{"compound": "Ga5As3Se3", "space_group": "Pmm2", "system": "As vacancy defect (Vac_{As})", "method": "DD-RSH-CAM", "remark": "further charges may be stable", "transition level above valence band (-2/-3) [eV]": 1.68, "transition level below conduction band (-2/-3) [eV]": 0.01}